First-principles data

Calculations on an O atom (bonded to 1 In and 2 Ga; 3.61 Å from the defect) at interstitial H (charge +1; as a hydroxyl; nearest metals Zn at 2.4 Å, Ga at 2.5 Å, Ga at 2.5 Å, In at 2.6 Å and In at 3.0 Å) in underdense amorphous InGaZnO4 of density 5.53 g/cm³ with LAK on r²SCAN geometries (remark: such values missed their lab check; a learned potential made the glass) yield a ¹⁷O NMR quadrupolar coupling parameter C_Q of 5.53 MHz.
Calculations on an O vacancy near the interface of amorphous HfO2 on amorphous InGaZnO4 (6.5 Å into the amorphous InGaZnO4 from interface 2, at a site bonded to 1 Ga + 1 In + 1 Zn, Fermi level at the VBM of amorphous InGaZnO4, against O2 molecules) with HISS (remark: one site in one model; not checked against measurements) yield a formation energy, charge state +1 of 2.16 eV and a formation energy, charge state 0 of 4.44 eV.
With ωB97M-V/SMD//B3LYP-D4, we obtain for W-O bond breaking by acid hydrolysis (H3O⁺, aqueous) in the WO2(OH)-OWO2OH cluster model of WO3 (explicit solvation by 3 extra waters, 1 molar etchant, hydrolytic mechanism) (remark: this method missed its lab check; probably too high, as the hydronium must stay beside the bond; includes the metal's uptake of water; the metal may hold too few waters; forms with a further bridge, which can be much lower, were left out) a ΔG of the reactant complex vs. separated reactants (25 °C) of -0.7 kJ mol⁻¹, an activation free energy ΔG‡ for breaking the W-O bond at 25 °C (referenced to infinitely separated reactants) of 46.9 kJ mol⁻¹ and a G(product complex) − G(separated reactants) at 25 °C of 46.0 kJ mol⁻¹.
Calculations on HfCp2Cl2 adsorbed on amorphous HfO2 with 6.7 OH per nm² (molecularly adsorbed at 0.84 per nm²) with r²SCAN+rVV10 (remark: one small patch, and a learned potential made the glass) yield a shortest interfacial Cl-Hf bond, adsorbate Cl to substrate Hf of 3.38 Å, a minimum H-bond length, surface O-H···Cl (H···acceptor distance) of 2.46 Å, a maximum adsorption-induced Hf–Cl bond length change of 0.034 Å, a maximum adsorption-induced Hf–C bond length change of -0.025 Å and a largest change in carbon-carbon bond length on adsorption of 0.013 Å.
Calculations on atomic C adsorbed on Si/Ti-terminated Ti5Si3(0001) with rev-vdW-DF2 (remark: the program warned about an electronic state) yield a nearest-neighbour C_ads–Si_surf distance of 1.93 Å and a nearest-neighbour C_ads–Ti_surf distance of 1.97 Å.
With RPBE//rev-vdW-DF2, we obtain for *NiCl2 + *SiH3 → *NiCl + *SiH3Cl on the mixed Ni/Si-terminated NiSi(111) surface (remark: a lower minimum lies just before the saddle; further bonds break past the saddle) an activation barrier from reactants adsorbed at infinite separation of 0.44 eV.
Calculations on a Ga atom (bonded to 4 O; 3.42 Å from the defect) at interstitial H (charge -1; as H on metal; nearest metals Ga at 1.5 Å, Ga at 2.8 Å, Ga at 3.1 Å, Ga at 3.3 Å and In at 3.4 Å) in amorphous indium gallium oxide with an atomic In:Ga ratio of 1:5 with DFT-r2SCAN (remark: such values missed their lab check; a learned potential made the glass; usually not the lowest form at this charge) yield a C_Q(⁷¹Ga) of -15.3 MHz and a ηQ of 0.81.
Calculations on an O atom (neighbours In at 2.07 Å (which has 5 O), In at 2.11 Å (5 O), In at 2.12 Å (5 O)) in amorphous In-Ga-Zn oxide (In:Ga:Zn = 3:1:1) (defect-free, quenched sample 2) with HSE06 ΔSCF on r²SCAN geometries (remark: not checked against measurements; a learned potential made the glass) yield an O 1s BE shift vs. mean O BE of the defect-free film of -0.44 eV.
With PBEsol (partly with r²SCAN force constants) + T-matrix and Boltzmann transport, we obtain for the point defect As_Si in β-Si3N4 (orientationally averaged, -1 charge state, As displaced on relaxation into an interstitial–vacancy-like pair, without phonon–carrier scattering) (remark: the same calculation in r2SCAN missed its lab check on dopants that give free carriers; the defect's scattering is probably a little low; may not be converged in the phonon mesh; this method makes the pure crystal's conductivity far too high; a defect's relative effect may be much too large) a threshold defect concentration (10% decrease in lattice thermal conductivity κ_lat, 300 K) of 4.2e+18 cm^-3 and a threshold defect concentration (50% decrease in lattice thermal conductivity κ_lat, 300 K) of 6.2e+19 cm^-3.
With CCSD(T)//PBE0-D3(BJ), we obtain for the gas-phase reaction CoCp(chd) + H2 → CoH(chd) + CpH (chd: 1,3-cyclohexadiene) (remark: not checked against measurements; a large T1 diagnostic) a reaction enthalpy at 298 K of 271.7 kJ mol⁻¹.
With DFT (LDA), we obtain for polar orthorhombic (Pca21) Hf0.5Zr0.5O2 with Si on 3.12% of the cation sites and uncompensated vacancies on 1.56% of the O sites (stress-free, one quasi-random Zr16Hf15SiO63 cell, uniform polarization reversal through the tetragonal structure) (remark: not checked against measurements) a ΔEsw (switching barrier) of 39.6 meV per formula unit, an energy of the switched state referenced to the as-built state, dopants staying on the same sites of 15.3 meV per formula unit and a Ps along c (ΔP/2) of 52.5 μC/cm2.
Calculations on bis(ethylcyclopentadienyl)ruthenium adsorbed on a full inhibitor layer of tris(dimethylamino)(methyl)silane (bound by SiMe(NMe2)3 + H* → SiC5H15N2* + C2H7N; 0.7 per nm²) on model SiOCH: methylated a-SiO2, 2.8 Si-CH3 nm⁻², 1.4 OH nm⁻² (supercell area of 1.45 nm²) with transition-state theory on rev-vdW-DF2//r²SCAN+rVV10 (remark: not checked against measurements; one patch of a glass that a learned potential made; the slab may have a lower form; with estimated vibrations) yield a 150 °C rate constant for desorption as the intact molecule, as log10(k/s⁻¹) of 12.0.
Calculations on one Al adatom on H/Si(100)-(2×1) with H–Si–Si–H dimers (allowing chemical reaction with the surface) with DFT-PBEsol (remark: the same calculation in r2SCAN+rVV10 missed its lab check; it reacts with the surface, and a lower structure may well be missing) yield an energy released on adsorbing a free atom from vacuum (positive if exothermic) of 1.77 eV.
Calculations on yttrium-doped tetragonal ZrO2 (space group P42/nmc) with Y on 12.5% of its cation sites and compensating vacancies on 3.12% of its O sites (+2% biaxial strain relative to the polar phase's (111) plane, lowest-energy orientation for this phase, one Zr28Y4O62 SQS cell) with HSE06 on r²SCAN+rVV10 geometries (remark: not checked against measurements; the tetragonal cell is distorted, and is tetragonal only on average) yield a calculated electronic band gap (counting any defect levels) of 5.5 eV.
With r²SCAN+rVV10//rev-vdW-DF2, we obtain for ZnCl2 adsorbed on Rh(111) (remark: the same calculation in rev-vdW-DF2 missed its lab check; some starts fell apart, so it may be short-lived; the slab's lower magnetic state isn't used) an energy of adsorption (negative = exothermic) of -2.27 eV and an energy of formation from Zn(s), HCl(g) and H2(g) of -3.00 eV.
With r²SCAN+rVV10, we obtain for monoclinic ZrO2 (P21/c) alloyed with Y and Ta at 6.25% and 6.25% of the metal sites, respectively (0% biaxial strain relative to the polar phase's (001) plane, lowest-energy orientation for this phase, one Zr28Y2Ta2O64 SQS cell) an effective coordination number around Y of 6.8, a mean bond distance of Y to its bonded neighbours of 2.252 Å, an effective coordination number around Zr of 6.7, a mean bond distance of Zr to its bonded neighbours of 2.141 Å, an effective coordination number around Ta of 6.6 and a mean bond distance of Ta to its bonded neighbours of 2.045 Å.
With DFT-HSE06, we obtain for a vacancy of Si next to interstitial H in 4H-SiC (space group P63mc) (4H polytype, charge -1, spin 1, on the hexagonal site of Si, about C3v symmetry, nucleus: Si with 4 C at 1.83 to 1.90 Å, 1.83 Å from the atom with the most spin, mean of 3 alike) a net spin within the atom's Voronoi cell of 0.001 electrons, an integrated s spin density inside the atomic PAW sphere of -0.003 electrons, a site-projected net spin of p character (PAW sphere) of -0.006 electrons and a d contribution to the site's PAW-sphere spin magnetisation of 0.006 electrons.
With HSE06 on r²SCAN+rVV10 geometries, we obtain for P21/c ZrO2 with 6.25% of the cations replaced by Sn (fully relaxed, single Zr30Sn2O64 SQS) (remark: not checked against measurements) an energy of the highest filled state with respect to the polar Pca2_1 phase's, with the anions as the alignment reference of 0.01 eV and a conduction band edge relative to that of the polar Pca21 phase, with levels aligned at the anions of -0.23 eV.
With r²SCAN + T-matrix and Boltzmann transport, we obtain for V on Ge's site in zinc-blende GeSi (space group F-43m) (ordered model, charge -1, 2 unpaired electrons, no free-carrier scattering, 1e20 defects/cm³) (remark: this method missed its lab check on dopants that give free carriers; leaves out scattering by the defect's spin or reorientation; the real, disordered material conducts heat much less well) a mean inverse phonon lifetime at 0.5 THz from the defect mass difference alone of 0.00086 ns⁻¹, a mean inverse phonon lifetime at 1 THz from the defect mass difference alone of 0.014 ns⁻¹, a mean inverse phonon lifetime at 1.5 THz from the defect mass difference alone of 0.081 ns⁻¹, a mean inverse phonon lifetime at 2 THz from the defect mass difference alone of 0.32 ns⁻¹, a mean inverse phonon lifetime at 3 THz from the defect mass difference alone of 4.0 ns⁻¹ and a mean inverse phonon lifetime at 4 THz from the defect mass difference alone of 11 ns⁻¹.
With DFT-r2SCAN, we obtain for wurtzite-type GaN with lutetium substituted on 50% of the cation sites (fully relaxed, single Ga24Lu24N48 SQS) (remark: not checked against measurements) a lattice parameter a of 3.476 Å and a c-axis lattice parameter of 5.247 Å.
With harmonic transition-state theory on RPBE//rev-vdW-DF2, we obtain for HCOOH* dissociation to CHOH* + O* on CO/Ru(0001) with 9.8 CO species/nm² (A = 1.02 nm²) (remark: any barrier to entering the layer is left out) a log10(sr) at 300 °C, with sr the reactive sticking coefficient without blocking by the layer of -21.1.
Calculations on gaseous CuCl2⁻ (singlet, anion of: copper dichloride) with ωB97X-D3(BJ) yield a ZPVE of 0.055 eV.
Calculations on the aqueous cleavage of the Si-N bond of Si(NH2)3-NHSiH3 (a cluster model of silicon nitride) by water (helped by H2SO4) (3 further explicit waters, etchant at 1 mol/L, its parts already together, an alternative to the lowest path found, associative path) with LC-ωPBE-D3(BJ)/SMD//B3LYP-D4 (remark: this method missed its lab check; rough, as a constrained structure stands in for a saddle; ωB97M-V's Si-N barriers are far below those from measured etch rates) yield a Gibbs free energy barrier at 25 °C (largest rise from the reactants or any preceding minimum) of 54.8 kJ mol⁻¹.
Calculations on interstitial oxygen in amorphous indium gallium zinc oxide (In:Ga:Zn = 1:4:1) (at a site where it rests at charge 0 as a peroxide ion, with O bonded to Zn at 1.96 Å, Ga at 2.08 Å, and O bonded to Ga at 1.88 Å, Zn at 2.08 Å) with DFT-HSE06 (remark: a learned potential made the glass; not checked against measurements, and a related check on crystals missed; a single hole may be bound too weakly; one site in one model) yield a (0/-1) CTL below the CBM of 0.56 eV, a (-1/-2) CTL below the CBM of 1.09 eV, a (0/-1) CTL above the VBM of 2.46 eV and a (-1/-2) CTL above the VBM of 1.93 eV.
With PBE0-D3(BJ)//ωB97X-D3(BJ), we obtain for the gas-phase dissociative electron attachment e⁻ + TiF(OH)2 → Ti(OH)2 + F⁻ (remark: not checked against measurements) a thermochemical threshold Eth(0 K) of 3.02 eV.
Calculations on dissociation of adsorbed SiBr2Cl into SiBrCl* and Br* on Si-terminated t-WSi2(112) (tetragonal) with RPBE//rev-vdW-DF2 yield an activation barrier relative to the adsorbed reactant of 0.46 eV.
With ωB97M-V//ωB97X-D3(BJ), we obtain for the gas-phase dissociation CoCp(NH3)⁺ → CoCp + NH3⁺ (remark: not checked against measurements) a 0 K dissociation energy of 5.64 eV.
With ωB97M(2) with measured sublimation enthalpies and rev-vdW-DF2's formation energy of the solid, we obtain for the reaction Ir(acac)3(g) + SiH2Cl2(g) → IrSi(s) + 3/2 CH3CHCH2(g) + 3 CH2CO(g) + 3/2 C2H4(g) + 3/2 CO2(g) + 2 HCl(g) (acac: acetylacetonate) (remark: the same calculation in ωB97M-V missed its lab check) a reaction enthalpy ΔH at T = 298 K of 5.20 eV.
With r²SCAN+rVV10//rev-vdW-DF2, we obtain for the elementary step CH2NCHC(CH2)O* + O* → CH2C(O)CHNCH* + OH* on Cu(111) (remark: the same calculation in rev-vdW-DF2 missed its lab check) an activation barrier from reactants adsorbed at infinite separation of 1.09 eV.
Calculations on the point defect Ir_Zr in monoclinic ZrO2 with DFT-HSE06 (remark: a charge may not be stable; the carriers may be the host's own) yield a q_max (stable charge states) of 3 e.
With ωB97M-V//ωB97X-D3(BJ), we obtain for dissociative electron ionisation of an isolated SnClBr molecule giving neutral SnBr, Cl⁺ and 2 outgoing electrons (remark: not checked against measurements) a thermochemical threshold Eth(0 K) of 16.86 eV.
With RPBE//r²SCAN+rVV10, we obtain for the reaction Al* + 3 F* + 3 CH4(g) → Al vacancy + Al(CH3)3(g) + 3 HF(g) at a top Al atom (originally bonded to 3 O and 3 F) on fluorinated α-Al2O3(0001), with 15.3 F per nm² (1.37 nm² cell) (remark: r2SCAN+rVV10 missed its lab check on which materials etch) an overall reaction energy per atom removed of 8.05 eV.